With r²SCAN, we obtain for NaCl-type lithium iodide (+2% uniaxial strain along [001]) a lowest zone-center optical phonon frequency (negative if imaginary) of 84.18 cm⁻¹.